PBEsol ΔSCF on r2SCAN+rVV10 geometries predicts that a surface Y atom (bonded to 5 O, and to O of the adsorbate; 1.5 Å below the adsorbate-free surface's top heavy atom) beside reacted acetylacetone (enol) (split into C5H7O2 (on Y) and H (on O)) on hydroxyl-terminated bixbyite Y2O3(111) with 3.1 bridging OH groups per square nanometer (coverage 0.52 per nm²) (remark: its lab check passed, but had no case like this; its calibration, in a metal, may not carry over; other products may be lower; less sure for a transition metal in a compound) has an Y 3d5/2 BE (vs. E_vac of the adsorbate-free surface, one-point calibration to experiment) of 160.22 eV.